Simulation summary

formula  symmetry  theory  plasma energy [eV]  rms electron group velocity at EF [×10⁵ m/s]  interconnect figure of merit ρλ [×10⁻¹⁶ Ω m²]  ħω_p,min [eV]  largest principal plasma frequency [eV]  ρλ product along the best axis [×10⁻¹⁶ Ω m²]
Mg5Pt4Cu  P4/mmm  DFT (r2SCAN)  6.42  10.3  13.1  5.98  7.22  11.2
Ni7AsP2  I4/mmm  DFT (r2SCAN)  3.99  3.12  10.6  2.10  4.66  7.74
MgNiSn3  C2/m  DFT (r2SCAN)  4.65  7.15  17.5  3.07  5.98  11.4
SrMg5Au3  Cmcm  DFT (r2SCAN)  4.84  7.11  15.8  3.63  5.54  12.2
Sm2Cu2In  P4/mbm  DFT (r2SCAN)  3.54  3.75  15.8  3.06  4.35  11.5
Ca3PdAl3  C2/m  DFT (r2SCAN)  3.58  4.78  20.4  2.18  5.25  10.5
ScFeZn  Imma  DFT (r2SCAN)  2.36  2.29  22.2  1.54  3.12  13.6
LaSiBi  Cmcm  r²SCAN+rVV10  3.33  5.69  27.3  2.76  3.96  20.0
ZrIrCu2  I4/mmm  DFT (r2SCAN)  4.81  6.42  15.2  3.91  5.21  12.9
Mg2NbIr2  Cmmm  DFT (r2SCAN)  5.11  5.68  11.6  4.81  5.46  10.7
Sr2Ni5Cu5  Pmmm  DFT (r2SCAN)  3.66  3.60  15.0  3.36  3.85  13.6
La2MgIr3Sn4  P-4m2  DFT (r2SCAN)  3.69  4.46  17.2  1.85  4.32  12.8